First-principles data

compound, symmetry, system, theory, remark, result
Sc2Au2Zn3, -, "(100) surface slab, ~9 Å thick, indexed on the ordered crystal's axes, outermost Au replaced by Pt", vdW-DF-C09, -, mean density of states in a window of roughly ±0.2 eV centred on E_F 0.550 states/eV per atom
laurite (RuS2), -, "(110) slab, 3.9 Å thick film", DFT (PBEsol), -, conduction band minimum below the vacuum level 4.7 eV
TaNi3, P6_3/mmc, "Ta_Ni[0], 24-atom supercell, Ni-rich conditions", HSE06 hybrid DFT, doubtful: it includes the strain energy of another functional's geometry, formation energy 3.0 eV
TiIrCoSi, F-43m, "(110) slab, 6.3 Å thick film", DFT-LDA, not the ground state, net magnetic moment μ 0.0 μB per atom
V2Ru3Ir3, Pm, "neutral Ru-on-V antisite (site 1 of 2), 32-atom cell", DFT (PBEsol), -, mean density of states in a window of roughly ±0.4 eV centred on E_F 0.841 states/eV per atom
RhCu4Al5, P4/m, "(110) slab, 18.6 Å thick film", vdW-DF-C09, -, calculated E_gap 0.0 eV
Y2MnAsO8, I-4m2, -, r2SCAN meta-GGA, -, largest on-site spin moment 1.534 Bohr magnetons
Hf5TiN6, P-6m2, "neutral Ti-on-Hf antisite (site 1 of 3), 48-atom cell", r2SCAN+SOC, -, mean density of states in a window of roughly ±0.4 eV centred on E_F 0.258 states/eV per atom
ScPt2Zn2Ga2, R-3m, -, LDA (VWN), -, mean density of states in a window of roughly ±0.2 eV centred on E_F 0.463 states/eV per atom
IrIn2O6, Pnnm, "neutral F interstitial, 36-atom cell", HSE06 hybrid DFT, "doubtful: the run may have ended in a false, metastable or unconverged electronic or spin state", mean density of states in a window of roughly ±0.4 eV centred on E_F 0.183 states/eV per atom
LaYPd2In4, Amm2, "(010) surface, 11.4 Å film", DFT (PBEsol), -, vacuum work function 3.9 eV
RuCuAl4, -, "(100) film, about 12 Å thick, with In for the outermost Al", r2SCAN meta-GGA, -, vacuum work function 4.1 eV
Cs6Fe2O5, Cm, -, DFT (PBEsol), -, largest on-site spin moment 2.937 Bohr magnetons
Au2PdSn, I-4m2, -, r2SCAN meta-GGA, -, unit-cell edge length a 4.146 Å; lattice parameter c 8.311 Å
CaLaPt2Ni6B2, P6/mmm, "neutral Ca-on-Pt antisite, 36-atom cell", r2SCAN+rVV10, "doubtful: the average over energy may be far from the value at the Fermi level itself, and can even change the other way", mean density of states in a window of roughly ±0.4 eV centred on E_F 0.375 states/eV per atom
InAl4N2P3, R3m, "As_P (site 2 of 3), 16.7% As substitution", r2SCAN meta-GGA, -, calculated E_gap (HOMO-LUMO) 0.000 eV
BaHAt, P4/nmm, -, r2SCAN meta-GGA, -, unit-cell edge length a 4.792 Å; lattice parameter c 8.098 Å
Sc4FeGa, C2/c, "(110) slab, 12.5 Å thick film", DFT-LDA, -, vacuum work function 3.6 eV
MgGa2SiN4, I-42m, "Ge substituting for Ga, 1 in 10", MS0, doubtful: it includes the strain energy of another functional's geometry, substitution energy E_sub 2.7 eV
MgMnTeO6, P312, "Te_i[0], 27-atom cell, μ_i = μ_i(pure element)", r2SCAN+rVV10, not the ground state, formation energy 6.0 eV
ordered Sr0.5Ca0.5Si2, I-4m2, -, HSE06 hybrid DFT, -, mean density of states in a window of roughly ±0.2 eV centred on E_F 0.234 states/eV per atom
FePd5, Cmmm, -, HSE06 hybrid DFT, doubtful: it includes the strain energy of another functional's geometry, formation energy from the elements -0.3 eV atom⁻¹
Eu2Hf2O7, Fd-3m, "neutral O vacancy (next to 2 Hf), 44-atom cell", DFT (PBEsol), -, mean density of states in a window of roughly ±0.4 eV centred on E_F 1.025 states/eV per atom; spin polarization near E_F 100 %; net spin magnetisation per cell 50 Bohr magnetons; largest on-site spin moment 6.204 Bohr magnetons
Ga5AlN2As4, Cm, -, vdW-DF2, -, mean density of states in a window of roughly ±0.4 eV centred on E_F 0.035 states/eV per atom
Hf2NbGa, -, "(110) film, about 7 Å thick, with Zn for the outermost Ga", HSE06 hybrid DFT, -, vacuum work function 4.3 eV
Ir7Rh2, P-31m, "(10-10) slab, 8.1 Å thick film", HSE06 hybrid DFT, doubtful: it includes the strain energy of another functional's geometry, surface energy γ 3.1 J/m2
ZrSnPtSe4S2, Cm, -, r2SCAN+rVV10, -, ρ_calc 6.097 g/cm^3; average nearest-neighbour interatomic distance 2.531 Å; unit-cell edge length a 18.69 Å; unit-cell edge length b 3.737 Å; lattice parameter c 6.125 Å; β (conventional cell) 91.50 °
CsThS2F, P2_1/m, -, PET-MAD-S 1.6 (machine-learned potential), -, cell volume per atom 32 A^3/atom
K2HgCl4, C2/m, "(001) slab, 6.9 Å thick film", SCAN+rVV10, -, ionisation energy 6.3 eV
SrBiO2Br, P2_1/m, "(110) slab, 10.8 Å thick film", HSE06 hybrid DFT, -, calculated minimum direct energy gap 4.350 eV
TaNb2WS8, P-6m2, -, HSE06+D3(BJ), -, mean density of states in a window of roughly ±0.4 eV centred on E_F 0.443 states/eV per atom
Co4InSe8, I-4m2, "Te_Se (3-fold site), site fraction 1/16", r2SCAN+rVV10, -, mean density of states in a window of roughly ±0.4 eV centred on E_F 0.492 states/eV per atom